Computed values

When tetragonal BZrN2Cl [I-4m2] is calculated with DFT-PBEsol, the calculated smallest direct gap is 2.828 eV.

When the (1 0 0) orthorhombic InAlPAs surface [Pmn2_1] (6.1 Å thick film) is calculated with HSE06@PBE, the calculated smallest direct gap is 1.293 eV.

We ran r2SCAN+D3(BJ) on the (0 1 0) monoclinic Ga2Si2O7 surface [P2_1/c] (9.4 Å thick film) and found that its calculated smallest direct gap is 3.481 eV.

When the (110) surface of Rb2AgRhCl6 [Fm-3m] (7.0 Å film) is calculated with DFT-PBEsol, the calculated smallest direct gap is 0.716 eV.

When the (11-20) hexagonal BaZnSi surface [P6_3/mmc] (4.3 Å thick film) is calculated with DFT-HSE06, the calculated smallest direct gap is 0.952 eV.

When a nanosheet of monoclinic Hf2ZrTi2S10 [C2/m] (1L) is calculated with DFT (LDA), the calculated smallest direct gap is 0.441 eV.

When the (010) surface of Sc2Ge2Se5 [Cm] (10.9 Å film) is calculated with DFT-PBEsol, the calculated smallest direct gap is 1.293 eV.

We ran DFT-PBEsol on the (1 1 0) tetragonal Ga2SiS surface [I-42d] (7.8 Å thick film) and found that its calculated smallest direct gap is 1.080 eV.